DFT results

- Ru(0001) with a quarter monolayer of atomic oxygen adsorbed at hcp hollows in a (2×2) arrangement, surface Ru atom (bonded to O and 9 Ru, and to Cl of the adsorbate; 1.1 Å below the adsorbate-free surface's top heavy atom; one of 4 alike) beside reacted Si(nPr)Cl3 (split into C3H7ClSi (on O and Ru) and 2 × Cl (on Ru)), surface coverage 0.99 nm⁻²: r2SCAN on r2SCAN+rVV10 geometries (remark: other products may be lower) Bader atomic charge q(Ru) in the electronic ground state 0.33 e, Bader charge of Ru with the core hole (hole charge included) 0.01 e, difference between the highest and lowest initial-state Ru 3d5/2 shifts of like atoms 0.11 eV